| formula | symmetry | case | functional | result |
|---|---|---|---|---|
| CoIrTa | P6_3/mmc | - | PBEsol+DMFT | largest lasting moment of a d shell in the paramagnet 0.205 μB; largest instantaneous moment of a d shell 1.415 μB; mass enhancement of the quasiparticles 1.252 |
| Ba3Fe2AlO9 | P-3m1 | - | PBEsol+DMFT | largest lasting moment of a d shell in the paramagnet 3.449 μB; largest instantaneous moment of a d shell 3.653 μB |
| PdCr3 | Pm-3n | - | PBEsol+DMFT | largest lasting moment of a d shell in the paramagnet 0.568 μB; largest instantaneous moment of a d shell 2.162 μB; mass enhancement of the quasiparticles 1.606 |
| CoRh4 | C2/m | (001) surface plane, 11.2 Å thick layer | PBEsol+DMFT | largest lasting moment of a d shell in the paramagnet 1.082 μB; largest instantaneous moment of a d shell 1.771 μB; mass enhancement of the quasiparticles 1.777 |
| pentavanadium trisilicide | P6_3/mcm | - | PBEsol+DMFT | largest lasting moment of a d shell in the paramagnet 0.468 μB; largest instantaneous moment of a d shell 1.955 μB |
| VMoS2Se2 | Pm | neutral S-on-Mo antisite (S_Mo) (next to 4 S and 2 Se), 24 atoms per supercell | PBEsol+DMFT | largest lasting moment of a d shell in the paramagnet 0.544 μB; largest instantaneous moment of a d shell 1.860 μB |
| C15 Fe2Hf | Fd-3m | Ta incorporated on the Hf sublattice (Ta_Hf), 25% Ta doping | PBEsol+DMFT | largest lasting moment of a d shell in the paramagnet 0.933 μB; largest instantaneous moment of a d shell 2.023 μB |
| CoAl | P3m1 | - | PBEsol+DMFT | largest lasting moment of a d shell in the paramagnet 0.979 μB; largest instantaneous moment of a d shell 1.685 μB |
| MoYBa2O6 | Fm-3m | Sc incorporated on the Y sublattice (Sc_Y), 1/4 substitution | PBEsol+DMFT | largest lasting moment of a d shell in the paramagnet 0.935 μB; largest instantaneous moment of a d shell 1.737 μB |
| RhCo2 | P4/nmm | - | PBEsol+DMFT | largest lasting moment of a d shell in the paramagnet 0.903 μB; largest instantaneous moment of a d shell 1.659 μB; mass enhancement of the quasiparticles 2.301 |
| AuAl | Pnma | Fe substituting for Au, 25% Fe | PBEsol+DMFT | largest lasting moment of a d shell in the paramagnet 1.246 μB; largest instantaneous moment of a d shell 1.994 μB |
| L21 GaMnCo2 | - | - | PBEsol+DMFT | largest lasting moment of a d shell in the paramagnet 3.243 μB; largest instantaneous moment of a d shell 3.464 μB |